Calculated properties

GaAs, B_Ga-V_As pair, charge 0, spin 1/2, about Cs symmetry, nucleus: Ga with 4 As at 2.45 to 2.47 Å, 3.63 Å from the atom with the most spin, mean of 3 alike by PBEsol on HSE06 geometries (remark: this charge is never the stable one) => spin density integrated over the atom's Voronoi cell 0.037 electrons
hexagonal La2O3 [P-3m1], Hf on La's site next to interstitial O, charge +2, spin 1/2, about C1 symmetry, nucleus: La with 8 O at 2.34 to 3.03 Å, 2.77 Å from the atom with the most spin by DD-PBE0 on HSE06 geometries => spin density integrated over the atom's Voronoi cell -0.006 electrons
monoclinic HfO2 [#14], Ag_i center, charge 0, spin 1/2, about C1 symmetry, nucleus: Ag with 3 O at 2.13 to 2.32 Å and 4 Hf at 2.57 to 2.83 Å, part of the defect and with the most spin by DD-PBE0 on HSE06 geometries (remark: this charge is never the stable one) => spin density integrated over the atom's Voronoi cell 0.221 electrons
α-quartz SiO2 [#154], Ge_Si-Cu_i pair, charge +2, spin 1/2, about C1 symmetry, nucleus: Cu with 4 O at 1.88 to 2.24 Å, part of the defect and with the most spin by DD-PBE0 on HSE06 geometries => spin density integrated over the atom's Voronoi cell 0.854 electrons